| compound | symmetry | system | theory | result |
|---|---|---|---|---|
| Pd5Ag2Te (palladium silver telluride) | I4mm | - | HSE06 | density of states within about 0.2 eV of the Fermi level 0.258 states/eV per atom; shear modulus (Hill average) 12.34 GPa; Young's modulus (Hill average) 35.78 GPa; elastic constant C11 117.5 GPa; elastic constant C12 115.7 GPa; elastic constant C13 109.6 GPa |
| TiWB2 (titanium tungsten boride) | Amm2 | - | SCAN | density of states within about 0.2 eV of the Fermi level 0.192 states/eV per atom |
| Cu3Ga2Sb (copper gallium antimonide) | P4/mmm | - | OFR2 | density of states within about 0.2 eV of the Fermi level 0.401 states/eV per atom |
| Ba2TaO4 (barium tantalum oxide) | I4/mmm | +0.8% uniaxial strain parallel to [001] | r2SCAN+rVV10 | density of states within about 0.2 eV of the Fermi level 0.299 states/eV per atom; energy relative to the unstrained cell 0.661 meV/atom; uniaxial stress, positive in tension 1.377 GPa |